DFT results

Ir3 La4 (I-43d, no. 220); r²SCAN; energy of formation: -0.76 eV/atom